DFT results

With PET-OMat-S (machine-learned potential), we obtain for Ta2Nb2MoC5 [Imm2] a modulus of rigidity (Hill average) of 168.6 GPa and a Hill Young's modulus EH of 426.2 GPa.